Computed values

formula; symmetry; system; functional; result
copper zinc oxide CuZnO2; P-4m2; -; PBE; formation energy -0.9 eV/atom
α-YC2; -; +3% (100) biaxial strain, out-of-plane dimension fixed; PBE; "mean distance to the nearest neighbour 1.717 Å; shortest distance from C to its first shell of neighbours 1.308 Å; longest distance from C to its first shell of neighbours 1.308 Å"